Simulation summary

Crystal & System & Theory & Remark & Result \\
\hline
amino-functionalized m-HfO$_{2}$(001) with bridging NH$_{2}$ at 3.8 per nm² and bridging OH at 3.8 per nm² & one impact of a neutral 25 eV Ar atom, perpendicular incidence, aimed 0.1 Å off the highest Hf atom, path 1.90 Å from H (1.2 Å above the top) and 1.82 Å from N (0.4 Å above the top), substrate at 0 K, depths from the host's highest atom, positive downward, negative above & r2SCAN molecular dynamics & one trajectory, not a mean & slab kinetic energy at 1.2 fs 0.00 eV; slab kinetic energy at 7.1 fs 0.00 eV; slab kinetic energy at 13 fs 0.02 eV; slab kinetic energy at 19 fs 0.20 eV; slab kinetic energy at 25.1 fs 0.92 eV; slab kinetic energy at 32 fs 3.78 eV \\
α-cristobalite SiO$_{2}$(101) with a single-silanol density of 4.9 nm⁻² & band of the bend of OH bonded to Si (mixed with the Si-O stretch of OH bonded to Si; the lower in wavenumber of 2 such; one mode per cell) at the reacting site after the step O-Hf(C5H5)(OH)2* + H2O → O-Hf(OH)3* + CpH (earlier: HfCp(NMe2)3 binds at O-H and loses NMe2 as HNMe2, then H2O replaces the grafted group's NMe2 with OH, releasing HNMe2 (twice)), slab model with a cell area of 1.6 nm² & r2SCAN+rVV10 & the product may have lower forms & share of the assigned vibration in the band 69 % \\